Simulation summary

Task: estimate the PBE0-D3(BJ) on r2SCAN+rVV10 geometries result for one N2 molecule in SiO2 in non-crystalline form (at one cell's bottleneck, in a ring of 7 Si and 7 O atoms, centred 2.23 Å from the nearest atom of the undisturbed glass, closest contact N to O 2.54 Å) (remark: not checked against measurements; a learned potential made the glass).
Answer: barrier to permeation (highest point of the easiest path through the glass, relative to the free gas) 0.86 eV and barrier to diffusion (highest point of the easiest path through the glass, relative to the lowest site) 1.09 eV

Q: What does r2SCAN on r2SCAN+rVV10 geometries give for one N2 molecule in porous OSG low-k dielectric (SiCOH) with Si:CH3 = 3:2 (represented by Si27C18O45H54) (at one cell's bottleneck, centred 2.7 Å from the nearest atom of the undisturbed glass, closest contact N to H 2.87 Å) (remark: not checked against measurements; the glass is a bond-switching model; the top is approximate, as no saddle converged)?
A: The barrier to permeation (highest point of the easiest path through the glass, relative to the free gas) is -0.02 eV and the barrier to diffusion (highest point of the easiest path through the glass, relative to the lowest site) is 0.02 eV.

Q: What does rev-vdW-DF2 on r2SCAN+rVV10 geometries give for one He atom in hydrogenated amorphous silicon carbide (SiC:H) with 42% H (modelled as Si40C44H60) (at one cell's bottleneck, centred 1.83 Å from the nearest atom of the undisturbed glass, closest contact He to H 1.92 Å) (remark: not checked against measurements; the glass is a bond-switching model)?
A: The barrier to permeation (highest point of the easiest path through the glass, relative to the free gas) is 0.35 eV and the barrier to diffusion (highest point of the easiest path through the glass, relative to the lowest site) is 0.36 eV.

Task: estimate the rev-vdW-DF2 on r2SCAN+rVV10 geometries result for one CH4 molecule in amorphous hydrogenated silicon carbonitride (a-SiCN:H) containing 39 at.% hydrogen (Si36N22C28H54 model) (remark: not checked against measurements; the glass is a bond-switching model; in some cells one of the path's saddles is unconfirmed, so the barrier may be too low).
Answer: barrier to permeation (highest point of the easiest path through the glass, relative to the free gas, median over 5 cells) 0.82 eV and barrier to diffusion (highest point of the easiest path through the glass, relative to the lowest site, median over 5 cells) 0.99 eV

Task: estimate the PBE0-D3(BJ) on r2SCAN+rVV10 geometries result for one Kr atom in hybrid organosilica glass (SiCOH) with CH2 substituted for one in four bridging oxygens (simulation cell Si32C16O48H32) (at one cell's bottleneck, in a ring of 10 Si, 3 C and 7 O atoms, centred 1.6 Å from the nearest atom of the undisturbed glass, closest contact Kr to H 2.42 Å) (remark: not checked against measurements; the glass is a bond-switching model).
Answer: barrier to permeation (highest point of the easiest path through the glass, relative to the free gas) 1.41 eV and barrier to diffusion (highest point of the easiest path through the glass, relative to the lowest site) 1.73 eV

Q: What does r2SCAN on r2SCAN+rVV10 geometries give for one triplet O2 molecule in borophosphosilicate glass with three B and two P to 14 Si (modelled as Si28B6P4O75) (remark: not checked against measurements; the glass is a bond-switching model; the search can miss sites where the gas takes an electron or reacts)?
A: The barrier to permeation (highest point of the easiest path through the glass, relative to the free gas, median over 5 cells) is 0.71 eV and the barrier to diffusion (highest point of the easiest path through the glass, relative to the lowest site, median over 5 cells) is 0.74 eV.

Q: What does PBE0-D3(BJ) on r2SCAN+rVV10 geometries give for one Ne atom in amorphous silicon oxycarbide with 9% C and no H (modelled as Si42C10O64) (at one cell's bottleneck, in a ring of 6 Si, 1 C and 5 O atoms, centred 1.73 Å from the nearest atom of the undisturbed glass, closest contact Ne to O 2.27 Å) (remark: not checked against measurements; the glass is a bond-switching model)?
A: The barrier to permeation (highest point of the easiest path through the glass, relative to the free gas) is 1.25 eV and the barrier to diffusion (highest point of the easiest path through the glass, relative to the lowest site) is 1.34 eV.

Q: What does PBE0-D3(BJ) on r2SCAN+rVV10 geometries give for one CO molecule in PSG with a 1:8 P:Si atomic ratio (modeled as Si32P4O74) (at one cell's bottleneck, in a ring of 8 Si and 8 O atoms, centred 1.76 Å from the nearest atom of the undisturbed glass, closest contact C to O 2.41 Å) (remark: not checked against measurements; the glass is a bond-switching model)?
A: The barrier to permeation (highest point of the easiest path through the glass, relative to the free gas) is 1.18 eV and the barrier to diffusion (highest point of the easiest path through the glass, relative to the lowest site) is 1.47 eV.